Simulation summary

DD-PBE0 on HSE06 geometries gives an O vacancy defect paired with an Y-on-Hf substitution (Vac_O–Y_Hf) in ferroelectric orthorhombic hafnium(IV) oxide (charge +2, spin 1/2, on the O site with 3 Hf at a mean 2.10 Å, about C1 symmetry, nucleus: Hf with 7 O at 2.08 to 2.23 Å, 2.11 Å from the atom with the most spin) (remark: the electron may be partly the host's own; the isotropic part lacks core polarization) an isotropic ¹⁷⁷Hf hyperfine coupling a of -15.6 MHz and an axial ¹⁷⁷Hf hyperfine coupling b (A∥ = a + 2b) of -0.42 MHz.